Calculated properties

formula	symmetry	method	remark	highest-frequency Γ mode without LO–TO splitting [cm⁻¹]
Ti2Pt2GeSi	R3m	PET-OMat-S (machine-learned potential)	without LO-TO splitting	331